LDA run on KGaGeO4 (C2) finished: electron effective mass = 0.47 mₑ
HISS run on C10H8BrNO2S (P-1) finished: electron effective mass = 1.76 mₑ
HSE06+D3 run on C3H7PO2 (P-1), at 1 GPa (remark: doubtful) finished: electron effective mass = 5.97 mₑ
r2SCAN+SOC run on CsLi2Br3 (P-4m2) finished: electron effective mass = 0.36 mₑ
HSE06+D3(BJ) run on AlCl3 (P21/c), 8 GPa finished: electron effective mass = 0.71 mₑ
r2SCAN+D3(BJ) run on Sc2Si4O11 (P-1), -0.8% strain applied along the [100] axis finished: electron effective mass = 1.59 mₑ
LDA run on KTaN2 (Fd-3m) finished: electron effective mass = 0.45 mₑ
HSE06 run on AgZnNbO4 (I-4), -0.75% isotropic strain within the (001) plane finished: electron effective mass = 0.62 mₑ
mBJ run on cubic double perovskite Sr2AlTaO6 finished: electron effective mass = 1.02 mₑ
r2SCAN+D3(BJ) run on C12H12Cl4N2Pt (P-1) finished: electron effective mass = 0.93 mₑ
LAK run on Ge5SSe3Te (I4mm) finished: electron effective mass = 0.21 mₑ
r2SCAN+D4 run on C38H22 (P21/c) (remark: doubtful: the k-points may have missed a band edge, or a crossing of bands) finished: electron effective mass = 3.17 mₑ